{"compound": "hexagonal InGaO3(10-10) surface", "space_group": "No. 194", "system": "slab thickness = 8.6 Å", "method": "GGA-PBEsol", "electron affinity [eV]": 5.13}
{"compound": "rhombohedral ordered Mg2Si0.5Ge0.5(11-20) surface", "space_group": "No. 166", "system": "slab thickness = 4.5 Å", "method": "GGA-PBE", "electron affinity [eV]": 3.35}
{"compound": "orthorhombic ordered In0.4Ga0.4Al0.2P(0 1 0) surface", "space_group": "No. 44", "system": "slab thickness = 6.0 Å", "method": "TPSS", "electron affinity [eV]": 4.92}
{"compound": "wurtzite Si0.5Ge0.5(11-20) surface", "system": "5.9 Å layer with hydrogen surface passivation", "method": "MS2", "electron affinity [eV]": 2.75}
{"compound": "Rb2ClBr", "space_group": "P4/mmm", "system": "(110) surface, 5.8 Å film", "method": "r²SCAN", "electron affinity [eV]": 1.01}
{"compound": "cubic TlBi(1 1 0) surface", "space_group": "No. 216", "system": "slab thickness = 4.8 Å", "method": "r²SCAN", "electron affinity [eV]": 3.90}
{"compound": "monoclinic GeSi2N4(0 1 0) surface", "space_group": "No. 11", "system": "slab thickness = 5.9 Å", "method": "r²SCAN", "electron affinity [eV]": 4.38}
{"compound": "MgAgAs-type ScAuSn(1 1 0) surface", "system": "slab thickness = 4.6 Å", "method": "HSE", "electron affinity [eV]": 3.44}
{"compound": "rhombohedral Zn2PBr", "space_group": "No. 160", "system": "free-standing 2D crystal, 1-layer", "method": "revPBE+D3(BJ)", "remark": "doubtful", "electron affinity [eV]": 3.48}
{"compound": "antifluorite Li2Te(1 1 1) surface", "system": "slab thickness = 11.3 Å", "method": "vdW-DF-cx", "electron affinity [eV]": 1.25}
{"compound": "HfO2", "system": "(100) film, about 10 Å thick", "method": "GGA-PBE", "electron affinity [eV]": 2.85}
{"compound": "anatase TiO2", "space_group": "I41/amd", "system": "(110) surface, 6.6 Å film", "method": "GGA-PBEsol", "electron affinity [eV]": 4.23, "lab value": "TiO2 (anatase, I41/amd): electron affinity = 4.1 eV (conduction band minimum relative to vacuum)"}
{"compound": "Janus SnSSe", "space_group": "P3m1", "system": "sheet, 4 layers", "method": "SCAN", "remark": "doubtful", "electron affinity [eV]": 6.04}
{"compound": "rutile-type SiO2(0 0 1) surface", "system": "slab thickness = 6.7 Å", "method": "HSE06@PBE", "electron affinity [eV]": 4.11, "lab value": "SiO2 (amorphous): electron affinity = 0.9 eV (298 K)"}
{"compound": "rhombohedral ordered KCl0.5Br0.5(10-10) surface", "space_group": "No. 166", "system": "slab thickness = 6.4 Å", "method": "HSE06@PBE", "electron affinity [eV]": 1.40}
{"compound": "β-TaNO(0 0 1) surface", "space_group": "No. 14", "system": "slab thickness = 10.3 Å", "method": "PBE0@PBE", "electron affinity [eV]": 4.25}
{"compound": "cubic Cs2YAgF6(1 1 0) surface", "space_group": "No. 225", "system": "slab thickness = 13.3 Å", "method": "r²SCAN", "electron affinity [eV]": 2.84}
{"compound": "Si", "space_group": "Ia-3", "system": "(001) surface, 6.7 Å film, hydrogen-capped", "method": "GGA-PBE", "electron affinity [eV]": 3.65}
{"compound": "trigonal CuInSSe(11-20) surface", "space_group": "No. 156", "system": "slab thickness = 4.0 Å", "method": "GGA-PBE", "electron affinity [eV]": 3.97}
{"compound": "4H-ZnS(10-10) surface", "system": "slab thickness = 10.0 Å", "method": "r²SCAN", "electron affinity [eV]": 3.73, "lab value": "ZnS (zincblende, F-43m): electron affinity = 3.9 eV"}
{"compound": "trigonal CaCd2P2(11-20) surface", "space_group": "No. 164", "system": "slab thickness = 4.3 Å", "method": "r²SCAN", "electron affinity [eV]": 3.35}
{"compound": "SnPbS2", "system": "slab cut parallel to the (110) plane, thickness ≈ 12 Å, indexed as {100} in the underlying cubic cell", "method": "r²SCAN", "electron affinity [eV]": 3.00}
{"compound": "tetragonal In2AlAs3(1 0 0) surface", "space_group": "No. 119", "system": "slab thickness = 8.4 Å", "method": "LDA", "electron affinity [eV]": 4.25}
{"compound": "rhombohedral InTe", "space_group": "No. 160", "system": "free-standing 2D crystal, 1-layer", "method": "HSE", "electron affinity [eV]": 3.53}
{"compound": "monoclinic Te5Se(1 0 0) surface", "space_group": "No. 3", "system": "slab thickness = 5.8 Å", "method": "PBE+D3", "electron affinity [eV]": 4.78}
{"compound": "PtS", "space_group": "P42/mmc", "system": "(101) surface, 15.1 Å film", "method": "r²SCAN", "electron affinity [eV]": 4.97}
{"compound": "InAlSb2", "space_group": "P3m1", "system": "(11-20) surface, 8.9 Å film", "method": "HSE06@PBE", "electron affinity [eV]": 3.66}
{"compound": "monoclinic WMo2S6", "space_group": "No. 8", "system": "free-standing 2D crystal, 1-layer", "method": "HSE06@PBE", "electron affinity [eV]": 3.61}
{"compound": "tetragonal BTaO4(1 0 0) surface", "space_group": "No. 141", "system": "slab thickness = 9.3 Å", "method": "GGA-PBEsol", "electron affinity [eV]": 4.29}
{"compound": "hexagonal Y2O3(11-20) surface", "space_group": "No. 164", "system": "slab thickness = 9.2 Å", "method": "LDA", "electron affinity [eV]": 1.87, "lab value": "Y2O3 (Ia-3): electron affinity = 1.84 eV"}
{"compound": "WSSe", "space_group": "Pm", "system": "sheet, 2 layers", "method": "optB86b-vdW", "remark": "doubtful", "electron affinity [eV]": 3.93}
{"compound": "Sn2PbSeTe2", "space_group": "P3m1", "system": "(11-20) surface, 4.4 Å film", "method": "GGA-PBE", "electron affinity [eV]": 3.40}